Computed values

Formula & Space group & System & Theory & Remark & Result \\
\hline
c-Si & - & substitutional Au atom neighboring a substitutional Sb atom (AuSi–SbSi), charge 0, spin 1, about C3v symmetry, nucleus: Si with 3 Si at 2.31 to 2.35 Å and 1 Au at 2.39 Å, 2.39 Å from the atom with the most spin, mean of 3 alike & DD-PBE0 on HSE06 geometries & the ground state is unsure; the isotropic part lacks core polarization & ²⁹Si Fermi contact term -41.0 MHz; ²⁹Si anisotropic HFCC A$_{aniso}$ (A∥ = A$_{iso}$ + 2A_aniso) -13.8 MHz \\
HfSi$_{2}$ & Cmcm & unsupported 0.97-nm-thick nanosheet with (010) faces, made, 6 atomic layers thick, terminated on each side by Si 2.10 Å above the next Hf plane before relaxation, current in the [100] direction at 300 K & PBEsol on rescaled r²SCAN geometries & not checked against measurements & Sharvin conductance per width G$_{Sh}$/W at a Fermi-level offset of -0.2 eV 11.5 G₀/nm; Sharvin conductance per width G$_{Sh}$/W at a Fermi-level offset of -0.1 eV 11.5 G₀/nm; Sharvin conductance per width G$_{Sh}$/W at a Fermi-level offset of +0.1 eV 10.5 G₀/nm; Sharvin conductance per width G$_{Sh}$/W at a Fermi-level offset of +0.2 eV 9.10 G₀/nm \\
In$_{2}$O$_{3}$ with an amorphous structure & - & O atom (bonded to 4 In at 2.11 to 2.16 Å), quenched sample no. 6, free of defects & r²SCAN with semicore states & such values missed their lab check; a learned potential made the glass & nuclear quadrupole coupling constant C_Q of ¹⁷O 3.40 MHz \\
gas-phase insertion SiH(N(CH3)2)3 + SiCl2 → CH3N(CH3)Si(N(CH3)2)(SiHCl2)N(CH3)CH3 & - & - & ωB97X-D3(BJ) & - & Hirshfeld charge on the less positive Si at the reaction site in the product 0.23 e; Hirshfeld charge on the more positive Si at the reaction site in the product 0.35 e \\
amorphous InGaZnO4 of low density (5.53 g/cm³) & - & In atom (with a share of the trapped electrons; neighbours O at 2.12, 2.18, 2.25 and 2.41 Å; nearest metal In at 2.84 Å; 1.97 Å from the defect) at an O vacancy with one H 2.5 Å away (charge -1; as H on metal; the missing O was bonded to 4 In; the metals nearest to the vacant site are In at 1.9 Å, In at 2.0 Å, In at 2.5 Å, In at 2.7 Å and Ga at 3.6 Å) & r2SCAN meta-GGA & such values missed their lab check, which had only other elements; a learned potential made the glass; metals trap two of the electrons, and in HSE06 such forms are almost never as stable as charge +1; includes a lasting rearrangement of the glass & C_Q(¹¹⁵In) -262 MHz; asymmetry η$_{Q}$ of the quadrupole coupling tensor 0.88 \\
wurtzite GaN & P6$_{3}$mc & K on the Ga site (KGa), charge 0, spin 1, about Cs symmetry, nucleus: N with 3 Ga at 1.94 to 1.96 Å and 1 K at 2.35 Å, with the most spin, mean of 2 alike & HSE06 hybrid DFT & - & a$_{iso}$(¹⁴N) 15.6 MHz; dipolar hyperfine coupling T of ¹⁴N (A∥ = A$_{iso}$ + 2T) 19.7 MHz; ¹⁴N nuclear quadrupole coupling constant 4.06 MHz; asymmetry of the EFG tensor 0.04; ∫(ρ↑ − ρ↓) dV over the atom's Voronoi cell 0.834 electrons; local s-channel spin population (PAW-sphere projection) 0.022 electrons \\
low-cristobalite SiO$_{2}$(101) (single-silanol coverage: 4.9 nm⁻²) & - & those unreacted O-H bonds that were held in place (4 per cell) around the step O-H* + SiMe3(OMe) → O-SiMe2(OMe)* + CH4, 1.6 nm² supercell & finite-field PBEsol & not checked against measurements; the product may have lower forms; each bond is taken as a local mode & total IR absorption intensity of these bonds' stretches in the step's product state (E-field along the surface normal) 24 km/mol \\
3C-SiC & F$\bar{4}$3m & Ga on the Si site (GaSi), in the q = -1 charge state & HSE06 (partly with r²SCAN force constants) + T-matrix & not checked against measurements; the defect's scattering is probably a little low; a charged defect's resonance can depend on the cell's size & minimum resonant phonon-scattering frequency, sharp or broad, from the phase shifts δ(ω) 6.2 THz \\
Ni$_{2}$Si & Pnma & Co$_{2}$Si structure with b < a < c, under uniaxial tensile stress in the [001] direction & RPBE & the same calculation in r2SCAN missed its lab check & theoretical tensile strength, taken at the first true-stress peak 13.0 GPa \\
monoclinic ZrO$_{2}$ & - & Tc on the Zr site (TcZr), charge +1, spin 1, about C1 symmetry, nucleus: Tc with 7 O at 1.92 to 2.17 Å, part of the defect and with the most spin & HSE06 hybrid DFT & transition-metal guests' couplings missed their lab check; the orbital term is left out, and may be large & ⁹⁹Tc Fermi-contact hyperfine constant -333 MHz; technetium-99 anisotropic hyperfine coupling b (A∥ = a + 2b) 38.4 MHz \\
Ga$_{2}$SSe$_{2}$ quintuple layer of α-In$_{2}$Se$_{3}$ type (Se-Ga-Se-Ga-S from the top) & - & polar form: 4-fold metal down, uniform switching, fixed cell, starting 4-fold down and 6-fold up, s = path length over all atoms & r²SCAN+rVV10 & not checked against measurements & energy relative to the start at s = 0.34 Å 7.1 meV per 5-atom cell; energy relative to the start at s = 0.67 Å 23.0 meV per 5-atom cell; energy relative to the start at s = 1 Å 42.4 meV per 5-atom cell; energy relative to the start at s = 1.33 Å 57.0 meV per 5-atom cell; energy relative to the start at s = 1.65 Å 64.8 meV per 5-atom cell; energy relative to the start at s = 1.97 Å 66.2 meV per 5-atom cell \\
zinc blende GaN co-doped with 8.33% Sr and 8.33% Si on the cation sites & - & no applied stress, one SQS realization with cell contents Ga$_{40}$Sr$_{4}$Si$_{4}$N$_{48}$ & HSE06 on r²SCAN+rVV10 geometries & this method missed its lab check & calculated energy gap (counting any defect levels) 2.4 eV \\